Simulation summary

We ran PBEsol+SOC on Ge1 Hf4 In1 N2 (P-6m2) (remark: doubtful: it includes the strain energy of another functional's geometry) and found that its enthalpy of formation is -1.22 eV/atom.
We ran DFT (PBEsol) on Ga2 Ir1 Ru1 (Fm-3m) and found that its enthalpy of formation is -0.42 eV/atom.
When Ag3 Cu1 (P-6m2) is calculated with HSE06 hybrid DFT, the enthalpy of formation is 0.07 eV/atom.
When Hf1 V1 W2 (Cmmm) is calculated with HSE06 hybrid DFT, the enthalpy of formation is 0.14 eV/atom.
We ran BEEF-vdW on La1 Mg2 Zn2 (C2/m) and found that its enthalpy of formation is -0.19 eV/atom.
When Br3 Cl1 Ge1 Tl2 (Immm) is calculated with AM05, the enthalpy of formation is -0.77 eV/atom.
When Mg1 Sn5 (P-62m) is calculated with SevenNet-0 (machine-learned potential), the enthalpy of formation is -0.01 eV/atom.
We ran HSE06 hybrid DFT on In3Al3Sb2As4 (P3m1) and found that its enthalpy of formation is -0.37 eV/atom.
When Mo6 Ni1 Ru1 (Pm-3) is calculated with HSE06 hybrid DFT, the enthalpy of formation is 0.13 eV/atom.
When Hg1 In2 Te2 (P2_1/m) is calculated with DFT (PBEsol), the enthalpy of formation is -0.18 eV/atom.
When Al8 Co1 Fe1 Mn2 (I4/mmm) is calculated with r2SCAN meta-GGA (remark: doubtful), the enthalpy of formation is -0.27 eV/atom.
When Cd6SSeTe4 (P3m1) is calculated with r2SCAN+D3(BJ)-ATM, the enthalpy of formation is -0.59 eV/atom.
We ran DFT (PBEsol) on Al1 As3 Ga1 In2 Sb1 (P1) and found that its enthalpy of formation is -0.22 eV/atom.
When Rh2 Sc3 Ti1 (P4mm) is calculated with DFT-LDA, the enthalpy of formation is -0.57 eV/atom.
When Ge3 Pt1 Y1 (I4mm) is calculated with PET-OMat-S (machine-learned potential), the enthalpy of formation is -0.58 eV/atom.
When Hg1 S3 Te1 Zn3 (R3m) is calculated with r2SCAN meta-GGA, the enthalpy of formation is -0.64 eV/atom.